compound  case  functional  remark  zinc-67 quadrupolar coupling C_Q [MHz]
reduced-density amorphous InGaZnO4 (ρ = 5.24 g cm⁻³)  Zn atom (bonded to 4 O at 1.93 to 2.04 Å), quenched, defect-free, sample ID 2  LAK on r²SCAN geometries  such values missed their lab check; a learned potential made the glass  17.2